First-principles data

In experiments on unstrained Ge3N4 (α, P31c), a = 8.196, c = 5.93 Å and the density is 5.25 g/cm³. DFT-LDA predicts that Ge3N4 (space group P31c) ((0001) in-plane biaxial strain of +0.5%) has a lattice parameter along the a axis of 8.206 Å, a lattice parameter c of 5.884 Å, a density of 5.303 g/cc, an avg. NN distance rNN of 1.823 Å, a shortest center-to-vertex distance in the N coordination polyhedron of 1.816 Å and a maximum distance from N to its first-shell neighbors of 1.840 Å.

PBE+U gives Cs3CoF5 (space group P4/mbm) a lattice parameter along the a axis of 8.013 Å and a lattice parameter c of 6.752 Å.

GGA-PBE predicts that In4GaAlAs5P (space group Cm) has a lattice parameter along the a axis of 18.54 Å, a unit-cell parameter b of 4.235 Å, a lattice parameter c of 8.473 Å, a density of 4.931 g/cc, an avg. NN distance rNN of 2.561 Å and a conventional-cell β of 103.2 degrees.

As measured, CrCl3 (P3212) has a = 6.01, c = 17.3 Å (CrCl3 type (D0_4)). rVV10 predicts that CrCl3 (space group P3212) has a lattice parameter along the a axis of 6.005 Å and an avg. NN distance rNN of 2.366 Å.

GGA-PBE gives ordered Cd0.5Zn0.5Se0.5Te0.5 (space group Pmm2) a lattice parameter along the a axis of 4.339 Å, a unit-cell parameter b of 4.387 Å, a lattice parameter c of 6.220 Å, a density of 5.391 g/cc and an avg. NN distance rNN of 2.613 Å.

PBE+D3(BJ) predicts that ordered WS0.25Se1.75 (space group P3m1) (uniaxially strained by -2% along [11-20]) has a lattice parameter along the a axis of 3.256 Å, a lattice parameter c of 25.50 Å, a density of 9.478 g/cc, an avg. NN distance rNN of 2.506 Å, a shortest center-to-vertex distance in the Se coordination polyhedron of 2.523 Å and a maximum distance from Se to its first-shell neighbors of 2.546 Å.

When unstrained Nb2AlC (MAX phase, P63/mmc) is measured, a = 3.1, c = 13.8 Å. When unstrained Nb2AlC (P63/mmc) is measured, the density is 6.44 g/cm³ (ceramic). GGA-PBEsol gives Nb2AlC MAX phase (space group P63/mmc) (-2% biaxial strain in the (11-20) plane) a lattice parameter along the a axis of 3.055 Å, a lattice parameter c of 13.57 Å, a density of 6.693 g/cc, an avg. NN distance rNN of 2.308 Å, a shortest center-to-vertex distance in the Nb coordination polyhedron of 2.142 Å and a maximum distance from Nb to its first-shell neighbors of 2.167 Å.

GGA-PBEsol gives ordered In0.25Ga0.75P (space group Cm) a lattice parameter along the a axis of 13.01 Å, a unit-cell parameter b of 3.916 Å, a lattice parameter c of 6.802 Å, a density of 4.359 g/cc, an avg. NN distance rNN of 2.370 Å and a conventional-cell β of 99.92 degrees.